{"compound": "OH-terminated m-HfO2(-111) (terminal OH: 2.3 nm⁻², bridging OH: 2.3 nm⁻²)", "system": "P atom (in Cl2P; bonded to 2 Cl, and to O of the surface) of reacted PCl3 (split into Cl2P (on Hf and O) and Cl (on Hf)), coverage 0.76 per nm²", "method": "PBEsol ΔSCF on r2SCAN+rVV10 geometries", "remark": "not checked against measurements; other products may be lower", "ΔBE(P 2p3/2) vs. gas-phase PCl3 (reference P bonded to 3 Cl) [eV]": -2.05}